calcite-type scandium borate
functional: PBEsol, quasi-harmonic to first order
mean linear thermal expansion at 300 K by PBEsol: 5.2 10⁻⁶/K
mean linear thermal expansion from 300 to 1000 K by PBEsol: 6.6 10⁻⁶/K
mean Grüneisen parameter at 300 K by PBEsol: 0.94
thermal expansion along a at 300 K by PBEsol: 2.0 10⁻⁶/K
thermal expansion along b at 300 K by PBEsol: 2.0 10⁻⁶/K
thermal expansion along c at 300 K by PBEsol: 11.5 10⁻⁶/K
lab value: linear thermal expansion coefficient 9.72 10⁻⁶/K (calcite type, along c, 298 K), linear thermal expansion coefficient 1.24 10⁻⁶/K (calcite type, in the basal plane, 298 K)

Pb$_2$HgO$_2$Cl$_2$ (C2/m)
functional: HSE06
theoretical least direct gap: 3.34 eV

ordered PdSe$_{1.5}$S$_{0.5}$ (P2$_1$)
functional: optB88-vdW
magnetic moment: 0.00 μB/atom

RhPdSi (Pnma)
functional: the RPA on formation and cohesion (on PBEsol's orbitals)
formation energy by the RPA: -0.70 eV per atom
cohesive energy by the RPA: 5.13 eV per atom

FeAl2VO6 (R3)
functional: r2SCAN
formation energy: -2.69 eV/atom

Dy$_4$MgBi$_5$ (R$\bar{3}$m)
functional: r2SCAN
density: 9.27 g/cm³
states at Fermi level: 0.307 per eV per atom

NaLuTe$_2$ (Fd$\bar{3}$m)
functional: PBE
density: 6.09 g/cm³
energy above competing phases: 8 meV/atom
cohesive energy: 3.77 eV/atom

TlLaO$_2$ (R$\bar{3}$m), start: r²SCAN
functional: GW (G₀W₀@r²SCAN)
theoretical band gap: 2.71 eV